Calculated properties

crystal & method & remark & activation energy for migration of the Si–vacancy pair on Ru sites [eV] \\
\hline
silicon diffusing through bulk ruthenium & RPBE & the same calculation in r2SCAN missed its lab check & 1.64 \\